DFT results

Formula & Symmetry & System & Method & Remark & Result \\
\hline
amorphous In-Ga-Zn oxide (In:Ga:Zn = 5:1:3) & - & In atom (neighbours O at 2.11, 2.14, 2.21, 2.25 and 2.27 Å; H at 2.00 Å; nearest metal Ga at 3.19 Å; 2.0 Å from the defect) at interstitial H (charge -1; as H on metal; nearest metals In at 2.0 Å, In at 2.1 Å, In at 2.3 Å, Zn at 2.8 Å and Ga at 3.4 Å) & DFT (r2SCAN) & such values missed their lab check, which had only other elements; a learned potential made the glass; usually not the lowest form at this charge & quadrupole coupling C_Q of ¹¹⁵In 183 MHz; field-gradient asymmetry η 0.44 \\
amorphous SiO$_{2}$ surface carrying 4.1 × 10¹⁴ OH/cm² & - & band of the C-C stretch of CH bonded to two C (mixed with the skeletal bend at CH bonded to two C; bend of CH bonded to two C; the 4th highest in wavenumber of 4 such; one mode per cell) at the reacting site after the step O-H* + SiPh(OMe)3 → O-SiPh(OMe)2* + MeOH, in-plane cell area of 1.5 nm² & DFT (PBEsol) & not checked against measurements; one small patch, and a learned potential made the glass; the product may have lower forms; rough, from few k-points & infrared intensity (per cell, summed over both in-plane directions) 2.5 km/mol \\
monoclinic hafnium(IV) oxide & P2$_{1}$/c, monoclinic & vacancy–H defect pair (V$_{Hf}$–H$_{i}$), charge -1, at a 3-fold site of O, C1 symmetry, atom: the defect's H, with 1 O as neighbours & DFT (r2SCAN) & the structure may be metastable in r2SCAN; the structure changed as it relaxed & single-atom (Einstein) wavenumber (stiffest axis, with all other atoms held) 3520 cm-1; single-atom (Einstein) wavenumber (middle axis, with all other atoms held) 846 cm-1; single-atom (Einstein) wavenumber (softest axis, with all other atoms held) 656 cm-1 \\
elementary step MoBr$_{4}$* → MoBr$_{3}$* + Br* on Br-covered Mo(110) with 5.3 preadsorbed Br atoms per nm² & - & in-plane cell area 1.12 nm² & r²SCAN+rVV10//rev-vdW-DF2 & the same calculation in rev-vdW-DF2 missed its lab check on clean surfaces' barriers; it may split as it lands; the barrier may be too high, as the path starts above the reactants' lowest state; no saddle, and the path may rise further & energy of the proposed path's top above the adsorbed reactant 0.71 eV \\
amorphous InGaZnO4 (cooled at 3 K/ps) & - & O atom (of a hydroxyl; neighbours Zn at 1.94 Å (which has 4 O), In at 2.11 Å (5 O); H at 0.990 Å; 0.99 Å from the defect) at interstitial H (charge +1; as a hydroxyl; nearest metals Zn at 2.5 Å, In at 2.6 Å, Ga at 2.9 Å, Zn at 2.9 Å and Zn at 3.1 Å) & LAK with a full core hole on r²SCAN geometries & such values missed their lab check; a learned potential made the glass; includes a lasting rearrangement of the glass & shift of the onset of the O K-edge absorption (relative to the same atom without the defect) 1.64 eV; shift of the centroid of the O K-edge absorption (relative to the same atom without the defect) 0.96 eV \\
wurtzite GaN & P63mc & Mg on Ga's site next to Sc on Ga's site, charge -1, Cs symmetry, local vibrational mode: the 2nd highest of 3, in a phonon gap & HSE06 at r²SCAN's lattice & its lab check passed, but had no case like this & harmonic wavenumber 374 cm-1 \\
amorphous In-Ga-Zn-O (In:Ga:Zn = 4:2:3) & - & Zn atom (bonded to 4 O; 3.51 Å from the defect) at an O vacancy (charge +2; the missing O was bonded to 2 In and 2 Ga; nearest metals Ga at 2.3 Å, In at 2.3 Å, Ga at 2.6 Å, In at 2.6 Å and In at 3.4 Å) & HSE06 on r²SCAN geometries & such values missed their lab check; a learned potential made the glass & quadrupole coupling C_Q of ⁶⁷Zn -22.0 MHz \\
otherwise bare Si(001)-(2×1) & - & reaction Br* + H* → HBr(g) (recombinative desorption) at facing atoms of two dimer rows (Si-Br and Si-H), A = 2.36 nm² per surface cell & rev-vdW-DF2//r²SCAN+rVV10 & r2SCAN+rVV10 missed its lab check on barriers; a spin crossing wasn't calculated; a state with two lone dangling bonds may have a lower, spin-polarized form; no saddle was found & activation barrier 2.35 eV \\
isolated Rh⁰–Ta⁰ atom pair & - & lowest electronic state found, relative to the separated-atom limit & scalar-relativistic CCSD(T) & not checked against measurements; lacks spin-orbit coupling, which matters here & interaction energy (1.2 Å apart) 77.64 eV; interaction energy (1.3 Å apart) 44.68 eV; interaction energy (1.4 Å apart) 24.34 eV; interaction energy (1.5 Å apart) 11.86 eV; interaction energy (1.6 Å apart) 4.298 eV; interaction energy (1.8 Å apart) -2.714 eV \\
pristine Ru(0001) & - & reaction Hf(NEtMe)4 → C12H31HfN4* + H* (by C-H scission; Hf(NEtMe)4 = tetrakis(ethylmethylamido)hafnium) at a full inhibitor layer of (dimethylamino)trimethylsilane (bound by SiMe3(NMe2) → SiC5H14N* + ½ H2; 1.9 per nm²), less one molecule per cell,, supercell area 1.57 nm², p$_{gas}$ = 10 Pa & transition-state theory on rev-vdW-DF2//r²SCAN+rVV10 & not checked against measurements; an unconfirmed saddle; assumes that the H is carried off; the inhibitors move aside, over an unknown barrier; with estimated vibrations & log10 of the net rate per site in s⁻¹, ignoring competing reactions (150 °C) 4.1; log10 of the net rate per site in s⁻¹, ignoring competing reactions (250 °C) 4.1; log10 of the net rate per site in s⁻¹, ignoring competing reactions (350 °C) 4.0 \\
gas-phase ion-pair formation e⁻ + Zr(NMe2)2(OH)2 → Zr(NMe2)2(OH)⁺ + OH⁻ + e⁻ & - & - & PBE0-D3(BJ)//ωB97X-D3(BJ) & not checked against measurements & thermochemical threshold energy at 0 K 9.14 eV \\
gaseous Zr(OtBu) & - & name: (tert-butoxo)zirconium & B2GP-PLYP-D3(BJ)//ωB97X-D3(BJ) & spin-contaminated & electronic energy of the quartet relative to the doublet 0.47 eV \\
Al$_{3}$Hf & I4/mmm, tetragonal & Al randomly substituted for Hf, tetragonal D022, Hf-site defect fraction 25%, equivalent to 6.2 in every 100 lattice sites & DFT (PBEsol) & - & typical distance from Hf to the nearest Hf 3.91 Å; typical distance from Hf to the nearest Al 2.78 Å; typical distance from Al to the nearest Al 2.77 Å \\
4H-carborundum & - & Ni interstitial (Ni$_{i}$), 4H polytype, neutral charge state, defect concentration 1 × 10²⁰ cm⁻³, directionally averaged & HSE06 (partly with r²SCAN force constants) + T-matrix and Boltzmann transport & the same calculation in r2SCAN missed its lab check; from a small supercell, whose images affect the defect strongly & lattice thermal conductivity at 200 K 327 W/(m K); lattice thermal conductivity at 400 K 152 W/(m K); lattice thermal conductivity at 600 K 103 W/(m K) \\
dissociative electron attachment to gas-phase HfFCl$_{2}$ yielding Cl⁻ and HfFCl & - & - & B2GP-PLYP-D3(BJ)//ωB97X-D3(BJ) & not checked against measurements & thermochemical threshold energy at 0 K 1.69 eV \\
NH2 adsorbed on Ir(111) precovered with 5.8 NH per nm² & - & 1.03 nm² cell & rev-vdW-DF2 & - & shortest bond from adsorbate N to surface Ir 2.10 Å; N-H bond length within the adsorbate 1.02 Å \\